DFT results

According to rev-vdW-DF2, an ordered monolayer of the thiol C18H38S (R-SH → RS* + ½ H2, R = octadecyl) on bare Cu(100) (3.94 molecules per nm², 1 per cell) (remark: this kind of calculation missed its lab check; without the metal adatoms that real thiolates bind) has a monolayer height, measured from the uncoated surface's highest atom to the molecules' highest atom with H omitted of 17.4 Å.

According to rev-vdW-DF2, an ordered monolayer of the silanetriol C2H8O3Si (O-H* + R-Si(OH)3 → O-Si(OH)2R* + H2O, R = ethyl) on hydroxylated α-Al2O3(0001), with 15.3 bridging OH per nm² (5.11 molecules per nm², 1 per cell) (remark: this kind of calculation missed its lab check; the silanes aren't cross-linked) has a monolayer height, measured from the uncoated surface's highest atom to the molecules' highest atom with H omitted of 4.6 Å.